DFT results

We ran BEEF-vdW on MoHfSi [P-62m] and found that its density of states N(E) averaged over approximately E_F ± 0.2 eV is 1.078 states/eV per atom.